DFT results

Q: What does HSE06 give for neutral V_{O} in zinc bismuth oxide ZnBi2O6 in P-31m, No. 162 (27-atom cell)?
A: The theoretical widest gap near the Fermi level is 1.169 eV and the theoretical gap between filled and empty levels is 1.169 eV.
In the lab, ZnBi2O6 (P42/mnm) shows a band gap of 1.8 eV (approximate, n-type conducting).

Q: What does HSE06 give for the (110) surface of Co4Ga3Al in P4/mmm (4.0 Å film) (remark: doubtful)?
A: The work function is 4.29 eV.

Task: estimate the HSE06 result for Sb_{Te} in magnesium gallium telluride MgGa2Te4 in I-4, No. 82 (1 in 20).
Answer: theoretical widest gap near the Fermi level 1.550 eV and theoretical gap between filled and empty levels 0.000 eV

Task: estimate the vdW-DF2 result for a (1 1 0)-oriented surface of Sc3Zr intermetallic in P4/mmm, No. 123 (4.5 Å film).
Answer: work function 3.44 eV

Task: estimate the BEEF-vdW result for a (1 0 1)-oriented surface of Bi3C2Sc6 in I4/mmm, No. 139 (13.0 Å film).
Answer: work function 3.50 eV

Q: What does PET-MAD-S 1.6 (machine-learned potential) give for the (100) surface of SrPtAs in I41md (12.8 Å film)?
A: The surface energy is 0.92 J/m2.

Task: estimate the HISS result for Pb_{In} in Mg2AuIn intermetallic in P4/mmm, No. 123 (1 in 8).
Answer: density of states within about 0.4 eV of the Fermi level 0.302 states/eV per atom

Task: estimate the r2SCAN result for the (100) surface of BaGa4 in I4/mmm (6.8 Å film).
Answer: surface energy 0.77 J/m2

Task: estimate the HSE06+D3(BJ) result for Bi substituting for Te in HfTiSe3Te in P3m1 (1 in 4) (remark: doubtful: it includes the strain energy of another functional's geometry).
Answer: substitution energy 1.40 eV

Task: estimate the optB86b-vdW result for Pb7Sn2 in P-31m.
Answer: volume 30.0 Å³/atom

Task: estimate the SCAN+rVV10 result for Pr_{La} (site 1 of 2) in alpha-La2O9W2 (1 in 4) (remark: doubtful).
Answer: theoretical widest gap near the Fermi level 1.237 eV and theoretical gap between filled and empty levels 1.237 eV

Q: What does r2SCAN give for the (110) surface of CuAsO4 in I41md (6.7 Å film)?
A: The theoretical band gap is 0.38 eV.